According to rev-vdW-DF2, the band of the Si-O stretch of OH bonded to Si (mixed with the motion of the slab's own bonds; one mode per cell) on Si(111), with one OH on each top Si atom (1.2 nm² cell) (remark: not checked against measurements; an idealized termination) has an out-of-plane IR intensity per cell of 300 km/mol.